DFT results

We ran DFT (LDA) on LaNiCuGa (R3m) and found that its DOS within ~0.2 eV of E$_F$ is 0.699 states/eV per atom and its average v$_F$ is 3.988 10⁵ m/s. We ran DFT-PBEsol on GeSb (germanium antimonide) (Fm$\bar{3}$m) (same cell size and shape as AuSb) and found that its DOS within ~0.2 eV of E$_F$ is 0.464 states/eV per atom, its Drude plasma energy ħω_p averaged over directions is 11.34 eV and its orientation-averaged ρλ product is 6.046 10⁻¹⁶ Ω m². We ran MS2 on Sr$_2$Ir$_2$GaSi (P4mm) and found that its DOS within ~0.2 eV of E$_F$ is 0.512 states/eV per atom. We ran DFT (LDA) on TaB (tantalum monoboride) (Cmcm) (+1.6% biaxial (001) strain at constant perpendicular cell length) and found that its DOS within ~0.2 eV of E$_F$ is 0.223 states/eV per atom, its average v$_F$ is 6.409 10⁵ m/s, its strain energy E$_s$ is 12.46 meV atom⁻¹ and its ⟨σ$_∥$⟩ (tension positive) is 11.03 GPa. We ran vdW-DF-cx on Mg$_2$RuSn (P6$_3$/mmc) and found that its DOS within ~0.2 eV of E$_F$ is 0.607 states/eV per atom. When PdAuAgIn (I$\bar{4}$m2) is calculated with LDA (VWN), the DOS within ~0.2 eV of E$_F$ is 0.384 states/eV per atom and the average v$_F$ is 9.438 10⁵ m/s. When La$_2$CuSi (Pmmm) is calculated with r2SCAN+SOC, the DOS within ~0.2 eV of E$_F$ is 0.666 states/eV per atom. We ran HSE12s on ZrPb (Cmcm) and found that its DOS within ~0.2 eV of E$_F$ is 0.434 states/eV per atom.